## AlN (aluminum nitride), palladium on the aluminum site, charge -2, spin 1/2, about Cs symmetry, nucleus: Al with 4 N at 1.89 Å, 5.04 Å from the atom with the most spin
HSE06 results
quadrupole coupling eQVzz/h of ²⁷Al: 0.13 MHz
net spin on the atom (in its Voronoi cell): 0.004 electrons
net s spin on the atom (in its PAW sphere): 0.001 electrons
net p spin on the atom (in its PAW sphere): 0.002 electrons

## θ-aluminum oxide, complex of an oxygen monovacancy and silicon on the aluminum site, charge 0, spin 1/2, on the Al site with 4 O at a mean 1.77 Å and the O site with 3 Al at a mean 1.79 Å, about C1 symmetry, nucleus: Al with 5 O at 1.87 to 2.04 Å, with the most spin
PBEsol on HSE06 geometries results
quadrupole coupling eQVzz/h of ²⁷Al: 3.00 MHz
net spin on the atom (in its Voronoi cell): 0.261 electrons

## α-quartz germania (P3121, trigonal), complex of interstitial hydrogen and aluminum on the germanium site, charge +1, spin 1/2, about C1 symmetry, nucleus: Al with 4 O at 1.69 to 1.82 Å, part of the defect, 1.82 Å from the atom with the most spin
r2SCAN on HSE06 geometries results
remark: HSE06, which gave the structure, may spread the hole too far
quadrupole coupling eQVzz/h of ²⁷Al: -14.4 MHz
net spin on the atom (in its Voronoi cell): -0.015 electrons

## GaN (gallium nitride), complex of manganese on the gallium site and aluminum on the gallium site, charge 0, spin 2, about Cs symmetry, nucleus: Al with 4 N at 1.87 to 1.90 Å, part of the defect, 3.2 Å from the atom with the most spin
HSE06 results
quadrupole coupling eQVzz/h of ²⁷Al: 0.52 MHz
net spin on the atom (in its Voronoi cell): 0.008 electrons
net s spin on the atom (in its PAW sphere): 0.001 electrons
net p spin on the atom (in its PAW sphere): 0.002 electrons
net d spin on the atom (in its PAW sphere): 0.002 electrons